When a surface Ru atom (bonded to 9 Ru, and to Br of the adsorbate; 1.2 Å below the adsorbate-free surface's top heavy atom; one of 3 alike) beside intact adsorbed SiBr4 on Ru(0001), with a quarter layer of O in hcp hollows (2×2) (coverage 0.99 per nm²) is calculated with PBEsol ΔSCF on r2SCAN+rVV10 geometries (remark: its lab check passed, but had no case like this; at best metastable, as a reacted form is lower), the Ru 3d5/2 binding energy (referenced to the Fermi level, calibrated to one measured line) is 279.66 eV and the Ru 3d5/2 binding energy shift relative to the substrate peak is -0.33 eV. We ran RPBE ΔSCF on r2SCAN+rVV10 geometries on a Ru atom (in C9H9O3Ru; bonded to 7 C, and to Pt of the surface) of the adsorbed product of the step Ru(dmbd)(CO)3 → C9H9O3Ru* + H* (Ru(dmbd)(CO)3 dissociates at a C-H bond of one of the diene's methyls; dmbd = 2,3-dimethylbutadiene) on 0.25 ML O(fcc)/Pt(111)-(2×2) (adsorbed at a surface density of 0.94 × 10¹⁴ per cm²) (remark: its lab check passed, but had no case like this; the program warned about the relaxation's electronic state; its calibration, in a metal, may not carry over; the product may have lower forms; less sure for a transition metal in a compound) and found that its Ru 3d5/2 binding energy (referenced to the Fermi level, calibrated to one measured line) is 280.48 eV. When a Ru atom (in a molecule with no bond to the surface; bonded to 10 C) of intact adsorbed RuCp2 on amorphous Al2O3 with 7.2 OH per nm² (coverage 0.90 per nm²) is calculated with HSE06 ΔSCF on r2SCAN+rVV10 geometries (remark: its lab check passed, but had no case like this; one small patch, and a learned potential made the glass; the surface is metastable, as it has a lower form; its calibration, in a metal, may not carry over; less sure for a transition metal in a compound), the Ru 3d5/2 BE (vs. E_vac of the adsorbate-free surface, one-point calibration to experiment) is 285.24 eV. When a Ru atom (in C7H9Ru; bonded to 5 C, and to 4 Ir of the surface) of the adsorbed product of the step Ru(EtCp)2 → Ru(EtCp)* + EtCp* on bare Ir(111) (coverage 0.98 per nm²) is calculated with PBEsol ΔSCF on r2SCAN+rVV10 geometries (remark: its lab check passed, but had no case like this; its calibration, in a metal, may not carry over; the product may have lower forms; less sure for a transition metal in a compound), the Ru 3d5/2 binding energy (referenced to the Fermi level, calibrated to one measured line) is 279.65 eV.